Pt on Ni's site in amorphous Ni50Ta50, mean over sites by RPBE on r²SCAN geometries (remark: not checked against measurements; a learned potential made the glass; only 2 sites gave a value) → substitution energy (against bulk Pt and bulk Ni) -0.57 eV
single As-for-Si substitution 3.8 Å under the mixed Co–Si termination of CoSi2(110) by rev-vdW-DF2 (remark: this method missed its lab check on pure metals) → substitution energy (As taken from gaseous AsH3 minus 3/2 H2, Si returned to solid Si) -0.01 eV
Hf substituting for Cu in amorphous Cu50Ta50, averaged over the different sites by RPBE on r²SCAN geometries (remark: not checked against measurements; a learned potential made the glass; only 2 sites gave a value) → substitution energy (against bulk Hf and bulk Cu) 0.60 eV
La substituting for Pd in amorphous Pd80Si20, averaged over the different sites by PBEsol on r²SCAN geometries (remark: not checked against measurements; a learned potential made the glass) → substitution energy (against bulk La and bulk Pd) -0.95 eV
Hf substituting for Ta in amorphous Ta75Si25, averaged over the different sites by r2SCAN meta-GGA (remark: not checked against measurements; a learned potential made the glass) → substitution energy (against bulk Hf and bulk Ta) 0.30 eV
Bi substituting for Ti in amorphous Ti47N33O20, averaged over the different sites by r2SCAN meta-GGA (remark: not checked against measurements; a learned potential made the glass) → substitution energy (against bulk Bi and bulk Ti) 6.75 eV
single Zr-for-Si substitution 2.5 Å under the mixed Ni–Si termination of NiSi(111), crystal axes b, a, c in order of increasing length by BEEF-vdW on rescaled rev-vdW-DF2 geometries (remark: the same calculation in rev-vdW-DF2 missed its lab check on pure metals; a whole plane shifted sideways, so it may depend on the slab's size) → substitution energy (Zr taken from solid Zr, Si returned to solid Si) 0.00 eV, segregation energy (from the like site 4.9 Å deep, negative if this site is favored) -0.52 eV
substitutional In on the Ta site 0.6 Å below the N-terminated ε-TaN(10-11) surface, off-site relaxation of In by RPBE on rescaled rev-vdW-DF2 geometries (remark: the same calculation in rev-vdW-DF2 missed its lab check on pure metals) → substitution energy (In taken from gaseous InH3 minus 3/2 H2, Ta returned to solid Ta) -0.61 eV